DFT results

[PET-OMat-S (machine-learned potential)] CoIr₂Mo (Ama2, no. 40), +3% axial strain in the [100] direction: volume = 14.0 Å³ per atom